Computed values

a-InGaO (In:Ga = 1:2), Ga atom (bonded to 5 O; to 4 O without the defect; 3.81 Å from the defect) at interstitial H (charge +1; as a hydroxyl; nearest metals Ga at 2.5 Å, Ga at 2.6 Å, Ga at 2.8 Å, Ga at 2.9 Å and In at 3.1 Å); LAK on r2SCAN geometries (remark: such values missed their lab check; a learned potential made the glass; includes a lasting rearrangement of the glass); ⁷¹Ga NMR quadrupolar coupling parameter C_Q: -17.0 MHz